Simulation summary

Calculations on a nickel-for-platinum substitution (site 2 of 2) in Pt-Au-Zn compound Pt3AuZn4 in No. 123 (1/12 substitution) with SevenNet-0 (machine-learned potential) yield a substitution energy of 0.53 eV.
Calculations on a silver-for-platinum substitution in Sr-Pt-Al compound SrPtAl6 in No. 123 (1/4 substitution) with DFT-HSE06 yield a substitution energy of 3.04 eV.
With r²SCAN+D3(BJ), we obtain for a bismuth-for-tin substitution (next to 3 S and 3 Se) in Sn3PtS4Se4 in No. 6 (1/6 substitution) a substitution energy of 1.47 eV.
With DFT-HSE06, we obtain for Au substituting for Pd (5-fold site) in Sr3Pd4Sn7 in P-1 (1 in 8) (remark: doubtful: it includes the strain energy of another functional's geometry) a substitution energy of 0.71 eV.
With DFT-r2SCAN, we obtain for an iridium-for-tungsten substitution in barium tungsten oxide (BaWO4) in No. 15 (1/4 substitution) a substitution energy of 8.55 eV.
Calculations on a calcium-for-sodium substitution in potassium sodium tantalum oxide (KNaTa2O6) in No. 225 (1/4 substitution) with optB88-vdW (remark: doubtful: it includes the strain energy of another functional's geometry) yield a substitution energy of -1.95 eV.
With PET-MAD-S 1.6 (machine-learned potential), we obtain for Ti substituting for Hf in AlB2-type HfB2 in P6/mmm (1 in 8) a substitution energy of -0.03 eV.
Calculations on a lead-for-gallium substitution in Ba-Zn-Ga compound BaZn3Ga4 in No. 123 (1/16 substitution) with DFT-HSE06 (remark: doubtful: it includes the strain energy of another functional's geometry) yield a substitution energy of 0.25 eV.
With PET-MAD-S 1.6 (machine-learned potential), we obtain for Hf substituting for Pb in PbO2 in Pnma (1 in 8) a substitution energy of -8.12 eV.
Calculations on a lead-for-titanium substitution in Ti2GaC MAX phase (1/16 substitution) with DFT-r2SCAN yield a substitution energy of 5.03 eV.
Calculations on a copper-for-zinc substitution in Ca-Mg-Y-Zn compound CaMgYZn in No. 216 (1/8 substitution) with SevenNet-0 (machine-learned potential) yield a substitution energy of 0.54 eV.
Calculations on a sulfur-for-tellurium substitution (site 1 of 2) in Be4SeTe3 in No. 115 (1/24 substitution) with DFT-r2SCAN yield a substitution energy of -1.12 eV.
With SevenNet-l3i5+D3(BJ) (machine-learned potential), we obtain for a sulfur-for-oxygen substitution (next to 2 Te) in CaTeO4 in No. 60 (1/32 substitution) a substitution energy of 2.62 eV.
With MACE-MPA-0+D3(BJ) (machine-learned potential), we obtain for an oxygen-for-nitrogen substitution (next to 2 Al and 2 Ga) in Ga2Al2NP3 in No. 6 (1/4 substitution) a substitution energy of -2.10 eV.
Calculations on a platinum-for-cobalt substitution in Ru-Co-Rh-Al compound Ru3CoRh2Al6 in No. 65 (1/4 substitution) with DFT-PBEsol (remark: doubtful: it relaxed to a cell whose proportions differ from the given one's by over 8%) yield a substitution energy of -1.29 eV.
With DFT-PBEsol, we obtain for a germanium-for-boron substitution in LiSrBO3 in No. 14 (1/4 substitution) a substitution energy of 4.55 eV.
Calculations on a silicon-for-tin substitution in calcium tin oxide (Ca2SnO4) in No. 55 (1/4 substitution) with DFT-HSE06 yield a substitution energy of -1.97 eV.
Calculations on a bromine-for-sulfur substitution (site 1 of 2) in tin mercury sulfide (SnHgS2) in No. 156 (1/18 substitution) with r²SCAN+rVV10 yield a substitution energy of 0.22 eV.
With DFT-HSE06, we obtain for a sulfur-for-phosphorus substitution (next to 2 Ga and 2 In) in InGaPAs in No. 25 (1/8 substitution) (remark: doubtful: it includes the strain energy of another functional's geometry) a substitution energy of 0.58 eV.
Calculations on a lanthanum-for-yttrium substitution in Y-Al compound YAl6 in No. 125 (1/4 substitution) with optB88-vdW (remark: doubtful: it includes the strain energy of another functional's geometry) yield a substitution energy of -0.18 eV.
Calculations on a lithium-for-cadmium substitution in B1 CdSe (1/16 substitution) with MS1 (remark: doubtful: it includes the strain energy of another functional's geometry) yield a substitution energy of -0.63 eV.
With DFT (LDA), we obtain for a chromium-for-vanadium substitution (site 4 of 4) in V-Ru compound V15Ru in No. 221 (1/30 substitution) (remark: doubtful: it includes the strain energy of another functional's geometry) a substitution energy of -0.08 eV.
With DFT-HSE06, we obtain for a nickel-for-tantalum substitution in anti-CdI2-type Ta2C (1/18 substitution) a substitution energy of 3.08 eV.
Calculations on a boron-for-phosphorus substitution in barium palladium phosphide (BaPdP) in No. 198 (1/16 substitution) with DFT-PBEsol yield a substitution energy of 2.42 eV.
Calculations on a silicon-for-nitrogen substitution (site 1 of 4) in indium aluminum nitride (InAl3N4) in No. 4 (1/16 substitution) with PET-OMat-S (machine-learned potential) yield a substitution energy of 6.25 eV.
Calculations on an arsenic-for-antimony substitution in Ti6CSb in No. 148 (1/4 substitution) with DFT-HSE06 yield a substitution energy of -0.30 eV.
With DFT-PBEsol, we obtain for a lead-for-tin substitution (site 1 of 2) in La-Rh-Sn compound LaRh4Sn6 in No. 121 (1/18 substitution) a substitution energy of 0.80 eV.
With MACE-MPA-0 (machine-learned potential), we obtain for Au substituting for Zn (site 3 of 5) in Ba2AgZn7 in P-4m2 (1 in 28) a substitution energy of -0.82 eV.
Calculations on Zn substituting for Co in Y2CoPtC in P4/mmm (1 in 6) with MS0 (remark: doubtful: it includes the strain energy of another functional's geometry) yield a substitution energy of 0.84 eV.
With r²SCAN+D3(BJ), we obtain for Sb substituting for Ge in SrPdAgGe2 in I-4m2 (1 in 10) a substitution energy of -0.34 eV.
Calculations on a rhodium-for-nickel substitution in Pt-Ni-Cu compound PtNiCu2 in No. 139 (1/8 substitution) with vdW-DF-C09 (remark: doubtful: it includes the strain energy of another functional's geometry) yield a substitution energy of 0.45 eV.
Calculations on P substituting for N (3-fold site) in Hf3N2O3 in Cmc21 (1 in 8) with PET-OMat-S (machine-learned potential) yield a substitution energy of 2.75 eV.